Simulation summary

reaction Ti(N(CH3)2)3(Cp)* → Ti(cyclo[CCHCHCHCH])(N(CH3)2)3* + H* on Si-terminated C54-TiSi2(111)
functional: harmonic transition-state theory on optB88-vdW//rev-vdW-DF2
remark: the same calculation in rev-vdW-DF2 missed its lab check on barriers; the surface itself rearranges; no saddle, as the path falls straight to the products
log10 of the forward rate coefficient in s⁻¹ at 200 °C: 1.3
log10 of the forward rate coefficient in s⁻¹ at 300 °C: 3.2
log10 of the forward rate coefficient in s⁻¹ at 400 °C: 4.5
log10 of the backward rate constant in site⁻¹ s⁻¹ at 300 °C and unit coverages: 3.5
reactive sticking coefficient at 300 °C (log10): -5.9

H-transfer step from adsorbed CH₂N to the W(110) surface, CH₂N* → HCN* + H*
functional: harmonic transition-state theory on RPBE//rev-vdW-DF2
log10 of the forward rate coefficient in s⁻¹ at 200 °C: 9.7
log10 of the forward rate coefficient in s⁻¹ at 300 °C: 10.3
log10 of the forward rate coefficient in s⁻¹ at 400 °C: 10.7
log10 of the backward rate constant in site⁻¹ s⁻¹ at 300 °C and unit coverages: 2.3

scission of CH₃NH* into CH₃N* and H* on the (011) face of PtSi terminated by Si (axes b < a < c)
functional: harmonic transition-state theory on rev-vdW-DF2
remark: this method missed its lab check on barriers
log10 of the forward rate coefficient in s⁻¹ at 200 °C: -4.7
log10 of the forward rate coefficient in s⁻¹ at 300 °C: -1.7
log10 of the forward rate coefficient in s⁻¹ at 400 °C: 0.5

the reaction AlH(EtCp)* → Al(EtCp)* + H* on Al/Co-terminated CoAl(110)
functional: harmonic transition-state theory on rev-vdW-DF2
remark: this method missed its lab check on barriers
log10 of the forward rate coefficient in s⁻¹ at 200 °C: 12.9
log10 of the forward rate coefficient in s⁻¹ at 300 °C: 12.9
log10 of the forward rate coefficient in s⁻¹ at 400 °C: 13.0
log10 of the backward rate constant in site⁻¹ s⁻¹ at 300 °C and unit coverages: 6.6

the reaction CH2NH2* → CHNH2* + H* on Al/Ir-terminated IrAl(110)
functional: harmonic transition-state theory on RPBE//rev-vdW-DF2
log10 of the forward rate coefficient in s⁻¹ at 200 °C: 7.0
log10 of the forward rate coefficient in s⁻¹ at 300 °C: 8.0
log10 of the forward rate coefficient in s⁻¹ at 400 °C: 8.7
log10 of the backward rate constant in site⁻¹ s⁻¹ at 300 °C and unit coverages: 2.6

HI* → H* + I* on Al-terminated θ-CuAl₂(001)
functional: harmonic transition-state theory on RPBE//rev-vdW-DF2
log10 of the forward rate coefficient in s⁻¹ at 200 °C: 11.5
log10 of the forward rate coefficient in s⁻¹ at 300 °C: 11.7
log10 of the forward rate coefficient in s⁻¹ at 400 °C: 11.8
log10 of the backward rate constant in site⁻¹ s⁻¹ at 300 °C and unit coverages: 0.1
reactive sticking coefficient at 300 °C (log10): -3.1

splitting of surface-bound C₂H₂ into 2 surface-bound CH fragments on rhodium(111) with a pre-existing carbon coverage of 4.0 atoms per nm², 1.01 nm² cell
functional: harmonic transition-state theory on rev-vdW-DF2
remark: this method missed its lab check on clean surfaces' barriers; the barrier may be far too high, as the top wasn't joined to the reactant; no saddle, as the path falls straight to the products
log10 of the forward rate coefficient in s⁻¹ at 200 °C: 5.4
log10 of the forward rate coefficient in s⁻¹ at 300 °C: 6.7
log10 of the forward rate coefficient in s⁻¹ at 400 °C: 7.6
log10 of the backward rate constant in site⁻¹ s⁻¹ at 300 °C and unit coverages: 4.8

surface step MoO₂(C₂H₅)F* + H* → MoO₂F* + C₂H₆* on the (110) face of molybdenum
functional: harmonic transition-state theory on rev-vdW-DF2
remark: this method missed its lab check on barriers; the saddle is only one stage's, and another may be higher; DFT didn't follow the whole path
log10 of the forward rate constant in s⁻¹ at 200 °C, per site at unit coverages: 5.4
log10 of the forward rate constant in s⁻¹ at 300 °C, per site at unit coverages: 6.8
log10 of the forward rate constant in s⁻¹ at 400 °C, per site at unit coverages: 7.8
log10 of the backward rate constant in site⁻¹ s⁻¹ at 300 °C and unit coverages: 7.6

the reaction SiFI2* → SiI2* + F* on Si-terminated tetragonal WSi2(112)
functional: harmonic transition-state theory on r²SCAN+rVV10//rev-vdW-DF2
remark: the same calculation in rev-vdW-DF2 missed its lab check on barriers; the surface itself rearranges
log10 of the forward rate coefficient in s⁻¹ at 200 °C: 1.4
log10 of the forward rate coefficient in s⁻¹ at 300 °C: 3.3
log10 of the forward rate coefficient in s⁻¹ at 400 °C: 4.7

CH₃NC(CH₂)NCH₃* → CH₃NC(CH₂)NCH₂* + H* step on the Si-terminated RhSi(011) slab (MnP prototype, axes b < a < c)
functional: harmonic transition-state theory on optB88-vdW//rev-vdW-DF2
remark: the same calculation in rev-vdW-DF2 missed its lab check on barriers
log10 of the forward rate coefficient in s⁻¹ at 200 °C: 2.5
log10 of the forward rate coefficient in s⁻¹ at 300 °C: 4.2
log10 of the forward rate coefficient in s⁻¹ at 400 °C: 5.4
log10 of the backward rate constant in site⁻¹ s⁻¹ at 300 °C and unit coverages: 9.2

the reaction Ti(N(CH3)2)2Cl* + AlH3Cl* → TiH(N(CH3)2)2Cl* + AlH2Cl* on Al-terminated Al3Ti(110)
functional: harmonic transition-state theory on optB88-vdW//rev-vdW-DF2
remark: the same calculation in rev-vdW-DF2 missed its lab check on barriers
log10 of the forward rate constant in s⁻¹ at 200 °C, per site at unit coverages: 8.5
log10 of the forward rate constant in s⁻¹ at 300 °C, per site at unit coverages: 9.2
log10 of the forward rate constant in s⁻¹ at 400 °C, per site at unit coverages: 9.7
log10 of the backward rate constant in site⁻¹ s⁻¹ at 300 °C and unit coverages: 7.3

scission of surface-bound CH₂C(O)O into surface-bound CH₂ and CO₂ on Ru(0001)
functional: harmonic transition-state theory on rev-vdW-DF2
remark: this method missed its lab check on barriers
log10 of the forward rate coefficient in s⁻¹ at 200 °C: 3.0
log10 of the forward rate coefficient in s⁻¹ at 300 °C: 4.9
log10 of the forward rate coefficient in s⁻¹ at 400 °C: 6.3
log10 of the backward rate constant in site⁻¹ s⁻¹ at 300 °C and unit coverages: 5.5